First-principles data

At the PBEsol level, the band of the O-H stretch of OH bonded to Si (one mode per cell) at the reacting site before the step Zr-O-H* + HfCl4 → Zr-O-HfCl3* + HCl (earlier: ZrCl4 binds at O-H and loses Cl as HCl, then H2O replaces the grafted group's Cl with OH, releasing HCl (three times)) on Q³ α-cristobalite SiO2(101) surface (4.9 SiOH nm⁻²) (1.6 nm² cell) (remark: such values missed their lab check in r2SCAN+rVV10) shows a harmonic frequency of 3670 1/cm.
At the r2SCAN+rVV10 level, the band of the Si-O stretch of O bonded to Mo and Si (mixed with the antisymmetric Mo-O stretch of O bonded to Mo and Si; the lower in wavenumber of 2 such; one mode per cell) at the reacting site after the step O-H* + O-MoO2Cl* → (O)2MoO2* + HCl (earlier: MoO2Cl2 binds at O-H and loses Cl as HCl) on Si(100)-(2×1) with 0.5 ML OH and 0.5 ML H (one of each on every dimer, OH all on one side of the row) (1.2 nm² cell) (remark: the product may have lower forms) shows a harmonic frequency of 768 1/cm and a vibrational wavenumber in the harmonic approximation with hydrogen exchanged for deuterium of 768 1/cm.
At the HSE06-D3(BJ) level, the band of the bend of CH bonded to two C and Ru (the 4th highest in wavenumber of 4 such; 5 modes per cell) at the reacting site after the step N-H* + RuCp2 → N-Ru(C5H5)* + CpH on β-Si3N4(0001) covered with NH2 (6.0 nm⁻²) and NH (6.0 nm⁻²) (1.5 nm² cell) (remark: such values missed their lab check in r2SCAN+rVV10; the product may have lower forms) shows a harmonic band position averaged over modes with intensities as weights of 873 1/cm.
At the PBEsol level, the band of the rock of CH3 bonded to Al (2 modes per cell) at the reacting site after the step O-H* + O-AlMe2* → (O)2AlMe* + CH4 (earlier: AlMe3 monomer binds at O-H and loses Me as CH4) on amorphous InGaZnO4 with 6.9 OH/nm² (1.2 nm² cell) (remark: such values missed their lab check in r2SCAN+rVV10; one small patch, and a learned potential made the glass; another conformer than in r2SCAN+rVV10; the product may have lower forms) shows a harmonic band position averaged over modes with intensities as weights of 666 1/cm.
According to r2SCAN+rVV10, the band of the symmetric Mo-Si stretch of SiH bonded to four Mo (one mode per cell) at the reacting site before the step SiH2* → SiH* + H* (earlier: SiH4 dissociates at its bond to H, then the fragment gives H to the face) on bare Mo(110) (1.1 nm² cell) (remark: such values missed their lab check in r2SCAN+rVV10) has a harmonic frequency of 382 1/cm and a vibrational wavenumber in the harmonic approximation with hydrogen exchanged for deuterium of 374 1/cm.